When the initial uptake of (cyclopentadienyl)trimethoxohafnium with no inhibitor on clean Cu(111) versus hydroxylated monoclinic ZrO<sub>2</sub>(-111) with bridging OH at 4.5 per nm² (precursor gas at 10 Pa) is calculated with transition-state theory on r2SCAN+rVV10 (no better than guessing on published processes) (remark: this method missed its lab check on sticking probabilities; first steps on ideal surfaces, not a film's selectivity; the limits are for a further step that takes 1 s or no time; this approach missed its lab check on selectivity; uptake on ZrO2 may be too high), the lower limit of log10 of the uptake rate on Cu(111) over that on ZrO2 (150 °C) is -1.7, the lower limit of log10 of the uptake rate on Cu(111) over that on ZrO2 (250 °C) is -5.2, the lower limit of log10 of the uptake rate on Cu(111) over that on ZrO2 (350 °C) is -6.6, the upper limit of log10 of the uptake rate on Cu(111) over that on ZrO2 (150 °C) is -0.2, the upper limit of log10 of the uptake rate on Cu(111) over that on ZrO2 (250 °C) is -1.4 and the upper limit of log10 of the uptake rate on Cu(111) over that on ZrO2 (350 °C) is -2.4.